Computed values

[GGA-PBEsol] AgCu₂ in P3̄m1, Cd replacing Ag (Cd_Ag), 1 in 9: substitution energy = -0.02 eV
[HSE] Cu₂C₃S₃ in P1̄, Ga replacing C (Ga_C) (site 1 of 3), 1 in 12 (remark: doubtful: it includes the strain energy of another functional's geometry): substitution energy = 1.57 eV
[GGA-PBEsol] ordered In₀.₆₂₅Al₀.₃₇₅N in Pm, O replacing N (O_N) (site 1 of 6), 1 in 16: substitution energy = -2.12 eV
[SevenNet-0 (machine-learned potential)] U₃Al₂Si₃ in I4cm, Nb replacing U (Nb_U) (10-fold site), 1 in 12: substitution energy = -0.74 eV
[GGA-PBEsol] Hg2GeSe4 in I-4, Li substituting for Hg (site 2 of 2), 1 in 10: substitution energy = -0.73 eV
[HSE] SnSi₅ in P1, Ge replacing Si (Ge_Si) (site 8 of 10), 1 in 30 (remark: doubtful: it includes the strain energy of another functional's geometry): substitution energy = -0.01 eV
[optPBE-vdW] orthorhombic barium indate, Pb replacing In (Pb_In) (6-fold site), 1 in 8 (remark: doubtful: it includes the strain energy of another functional's geometry): substitution energy = 1.81 eV
[MACE-MPA-0 (machine-learned potential)] Mg2Fe3Sn in R-3m, Pb substituting for Mg, 1 in 8: substitution energy = 1.08 eV
[GGA-PBEsol] ordered InP₀.₁₂₅As₀.₈₇₅ in Cm, Sb replacing As (Sb_As) (site 4 of 7), 1 in 21: substitution energy = 0.38 eV
[GGA-PBEsol] Si (silicon) in Ia3̄, Ag on a lattice site (Ag_Si), 1 in 64 (remark: doubtful): substitution energy = 1.10 eV
[r2SCAN+SOC] Cd₆ZnS₇ in F222, Hg replacing Cd (Hg_Cd) (site 1 of 3), 1 in 12: substitution energy = 1.14 eV
[LDA] YSc₂Al₃N₆ in P3̄m1, S replacing N (S_N) (next to 6 Al), 1 in 24 (remark: doubtful: it includes the strain energy of another functional's geometry): substitution energy = 1.26 eV